DFT results

Q: What does r2SCAN give for La on Ca's site next to interstitial H in CaF2 (Fm-3m) (charge 0, C4v symmetry)?
A: The H-La bond distance at the defect site is 2.297 Å and the net spin magnetic moment is 0 μ_B.